Computed values

r²SCAN+D4 run on In3GaAl2As6 in P3m1 finished: E_form = -0.43 eV per atom
optPBE-vdW run on Mg6TlGaN in F-43m finished: atomic volume = 18.9 Å3/atom
HSE06 hybrid DFT run on SrBi2ZrO6 in R3, at a pressure of 4 GPa finished: calculated energy gap = 4.16 eV
r2SCAN meta-GGA run on ZnCdSn2P3Sb in P1 finished: E_form = -0.16 eV per atom
r2SCAN meta-GGA run on Ca3Bi2 in R-3 finished: crystallographic density Dx = 5.176 g/cm^3, mean NN distance = 3.187 Å, lattice constant a = 9.390 Å, unit-cell edge length c = 20.35 Å, mean distance between the Ca site and its first-shell neighbors = 3.513 Å
rev-vdW-DF2 run on Y2PdAg in P4/mmm (remark: without LO-TO splitting) finished: highest optical phonon frequency at Γ = 173 cm^-1
r²SCAN+D3(BJ) run on ScAlWO6 in P-31c (remark: without LO-TO splitting) finished: highest optical phonon frequency at Γ = 835 cm^-1
HSE12s run on K2NaLiSSe in Pmm2 finished: calculated energy gap = 3.50 eV